PBEsol predicts that La substituting for Dy in DyNi4Cd (F-43m) (1 in 4) (remark: not the ground state) has a lattice constant a of 6.947 Å, a mean distance from the doped site to its 16 nearest neighbours of 2.951 Å and a change in volume per atom of 1.798 %.

r2SCAN predicts that S-site C in Zr3N2S (No. 194) (1-in-6 replacement) has a lattice constant a of 3.303 Å, a lattice constant c of 17.33 Å, a mean distance from the doped site to its 6 nearest neighbours of 2.423 Å and a change in volume per atom of -1.255 %.

r2SCAN gives Y3Sc2In2N7 (No. 44) a lattice constant a of 3.343 Å, a lattice constant b of 4.756 Å and a lattice constant c of 23.18 Å.

r2SCAN gives CaVB4 (No. 191) a lattice constant a of 3.042 Å and a lattice constant c of 7.240 Å.

PBEsol predicts that TaFePt2 (No. 123) has a lattice constant a of 3.797 Å and a lattice constant c of 3.954 Å.

r2SCAN predicts that anti-B-sesquioxide-type Mg3N2 has a lattice constant a of 13.24 Å, a lattice constant b of 3.284 Å, a lattice constant c of 8.076 Å, a density of 2.914 g/cm³, a mean distance to the nearest neighbour of 2.086 Å and a β of the conventional cell of 100.7 °. Measurements on Mg3N2 (Ia-3) find a density of 2.7 g/cm³.

r2SCAN gives KTiF2Cl2 (P4/mmm) a lattice constant a of 3.912 Å and a lattice constant c of 8.257 Å.

PBEsol predicts that ScCoH3 (No. 63) has a lattice constant a of 3.440 Å, a lattice constant b of 10.31 Å, a lattice constant c of 4.223 Å, a density of 4.743 g/cm³, a mean distance to the nearest neighbour of 1.688 Å and a shortest distance between two atoms of 1.541 Å.

r2SCAN gives AgCu2AsS4 (No. 121) a lattice constant a of 5.530 Å and a lattice constant c of 10.17 Å.

r2SCAN predicts that CdGeTeO6 (No. 149) has a lattice constant a of 5.050 Å and a lattice constant c of 4.876 Å.

r2SCAN gives Lu substituting for Sr (8-fold site) in SrHfO3 (Cmcm) (1 in 8) a lattice constant a of 8.066 Å, a lattice constant b of 8.174 Å, a lattice constant c of 8.221 Å, a mean distance from the doped site to its 8 nearest neighbours of 2.530 Å and a change in volume per atom of -0.951 %.

r2SCAN predicts that P-site Cl in CaCu2P2 (No. 139) (1-in-18 replacement) has a lattice constant a of 3.954 Å, a lattice constant c of 10.23 Å, a mean distance from the doped site to its 5 nearest neighbours of 2.726 Å and a change in volume per atom of 2.957 %.

r2SCAN gives In-site Cd (9-fold site) in Sr2In3 (No. 12) (1-in-18 replacement) a lattice constant a of 11.10 Å, a lattice constant b of 11.17 Å, a lattice constant c of 5.235 Å, a mean distance from the doped site to its 9 nearest neighbours of 3.354 Å and a change in volume per atom of -0.172 %.

r2SCAN gives Te substituting for Se in Sc4Sb3Se (Pmm2) (1 in 4) a lattice constant a of 4.110 Å, a lattice constant b of 6.832 Å, a lattice constant c of 7.136 Å, a mean distance from the doped site to its 6 nearest neighbours of 2.987 Å and a change in volume per atom of 1.204 %.

r2SCAN predicts that Al-site Fe (next to 3 C) in Al6C3N2 (No. 166) (1-in-24 replacement) (remark: doubtful: the k-mesh, or the interpolation on it, may be too coarse) has a lattice constant a of 3.253 Å, a lattice constant c of 40.20 Å, a mean distance from the doped site to its 3 nearest neighbours of 1.926 Å and a change in volume per atom of -0.339 %.

r2SCAN predicts that Nb3WSi2C6 (No. 156) has a lattice constant a of 3.235 Å and a lattice constant c of 16.83 Å.